DFT results

When a 5-layer stack of MoS2 in AbA CaC AbA BcB CaC stacking (sites lettered from the bottom, anions in capitals) is calculated with optB86b-vdW (remark: not checked against measurements), the difference in mean electrostatic potential at the atomic sites (layer 2 minus layer 1, counted from the bottom) is 65.5 mV, the difference in mean electrostatic potential at the atomic sites (layer 3 minus layer 2, counted from the bottom) is -58.3 mV, the difference in mean electrostatic potential at the atomic sites (layer 4 minus layer 3, counted from the bottom) is -59.7 mV and the difference in mean electrostatic potential at the atomic sites (layer 5 minus layer 4, counted from the bottom) is -66.8 mV.